tetragonal LuLiS<sub>2</sub> (I4<sub>1</sub>/amd) / r2SCAN meta-GGA / magnetic moment per atom: 0.00 μB per atom
tetragonal WLa<sub>3</sub>N<sub>5</sub> (I4/mcm) / r²SCAN+rVV10 / magnetic moment per atom: 0.00 μB per atom
monoclinic Pt<sub>2</sub>Pd<sub>2</sub>HgS<sub>5</sub> (C2/c) / r²SCAN+rVV10 / magnetic moment per atom: 0.00 μB per atom
monoclinic NbTiS<sub>6</sub> (Cm) / r²SCAN+D4 / magnetic moment per atom: 0.00 μB per atom
orthorhombic AlAu (Pnma) / r²SCAN+rVV10 / magnetic moment per atom: 0.00 μB per atom
epsilon-tantalum mononitride (P-62m) / r2SCAN meta-GGA / magnetic moment per atom: 0.00 μB per atom
orthorhombic Be<sub>2</sub>ZnS<sub>3</sub> (Imm2) / r2SCAN meta-GGA / magnetic moment per atom: 0.00 μB per atom
cubic PtBa<sub>2</sub>Te (Fm-3m) / r²SCAN+rVV10 / magnetic moment per atom: 0.00 μB per atom